Computed values

SmTiO2N (Pc) by HSE06 (remark: 4f levels left out) → theoretical smallest valence-to-conduction band separation at the same k-point 3.18 eV